DFT results

Zn6Nb2Sc (space group P6/mmm)
functional: PBEsol
elastic constant C33: 203.1 GPa
elastic constant C44: 82.39 GPa
isotropic Poisson ratio (VRH): 0.237
polycrystalline P-wave velocity: 5.620 km s⁻¹
shear sound speed (polycrystalline): 3.298 km s⁻¹
θ_D from elastic constants: 437.6 K